compound, space group, case, method, remark, net moment [μB per atom]
NaLiV3O7, Fmmm, -, r2SCAN, -, 0.00
Fe4MnV5, P4/mmm, "+3% biaxial strain in the (001) plane, other dimensions held", MGGAC, doubtful, 0.32
In3Fe2, P-3m1, +2% biaxial strain in the (0001) plane, WC, -, 0.92
MgCdCoAs2O8, P1, -0.8% biaxial strain in the (001) plane, r2SCAN, -, 0.23
NiCo2Rh, Pmm2, +1.5% biaxial strain in the (001) plane, PBEsol+SOC, -, 1.20
Al4CuCo3, P3m1, -, rVV10, -, 0.42
ReSnS4, C2/m, at 2 GPa, r²SCAN-L, -, 0.15
beta-O, R-3m, "+2% biaxial strain in the (0001) plane, other dimensions held", r²SCAN+D3(BJ), -, 1.00
Pt2V2Se7Te, P3m1, spins alternating (10-10) planes, N12-SX, -, 0.00
Mn3TaZr2, P4/mmm, -, optPBE-vdW, -, 0.00
TmMg3, Pm-3m, on the lattice of TmIn3, rMS-RPBEl, -, 0.34
VMgF6, Cm, -, HSE06, -, 0.12
AlCr3FeZnSe8, R3m, -, PBEsol, not the ground state, 0.93
In4Co6NiAu, P3m1, -, r2SCAN, -, 0.84
Ni15Pt, P-6m2, -, r2SCAN, -, 0.74
Cr2O3, Immm, spins 120° spiral, HSE06, -, 0.00
Cd5FeY, P4/mmm, +1.6% biaxial strain in the (110) plane, r2SCAN, not the ground state, 0.00
FePd4Au, Pmmm, spins up-up-down-down, mBEEF, -, 0.00
CoGeO3, R32, -, PBEsol, -, 0.60
YMg4Eu3, P4/mmm, -, WC, -, 2.70
Ni3In, Pm-3m, +3% shear strain between [001] and [110], HSE06, -, 0.35
NiPtCo2, P4/mmm, -, PBEsol, -, 1.15
CoPd2Zn, P4mm, +1.5% biaxial strain in the (001) plane, HSE06, -, 0.59
RhCo5, P-62m, -, r²SCAN+rVV10, -, 1.64